Q: What does optB88-vdW//rev-vdW-DF2 give for the reaction Ti(CH3)Cl3* + H* → TiCl3* + CH4* on Al-terminated γ-TiAl(110) precovered with 8.8 H per nm² (1.37 nm² cell) (remark: the same calculation in rev-vdW-DF2 missed its lab check on clean surfaces' barriers)?
A: The activation barrier with respect to the separately adsorbed reactants is 0.96 eV and the transition-state destabilization relative to the clean surface, both energies referenced to the gas (positive = less stable) is -0.35 eV.

Task: estimate the ωB97M-V/SMD//B3LYP-D4 result for Zr–O bond cleavage in Zr(OH)₃-OZr(OH)₃ (a cluster model of ZrO₂) by F⁻ in aqueous solution (microsolvated by 2 extra waters, 1 mol/L etchant, metal binds the entering ligand first) (remark: this method missed its lab check; includes the metal's uptake of water; the metal may hold too few waters; forms with a further bridge, which can be much lower, were left out).
Answer: E_elec(PC) rel. to isolated reactants -121.4 kJ/mol